{"compound": "AuPdAgIn", "space_group": "Pmmm, no. 47", "method": "MACE-MPA-0 (machine-learned potential)", "remark": "without LO-TO splitting", "highest optical phonon frequency at Γ [cm^-1]": 147}
{"compound": "Na2RuClBr5", "space_group": "I4mm", "method": "r2SCAN meta-GGA", "remark": "without LO-TO splitting", "highest optical phonon frequency at Γ [cm^-1]": 328}
{"compound": "LiCaScF6", "space_group": "P3", "method": "r2SCAN meta-GGA", "remark": "without LO-TO splitting", "highest optical phonon frequency at Γ [cm^-1]": 467}
{"compound": "SrRh3Ga2", "space_group": "P6/mmm", "method": "PET-OMat-S (machine-learned potential)", "remark": "without LO-TO splitting", "highest optical phonon frequency at Γ [cm^-1]": 263}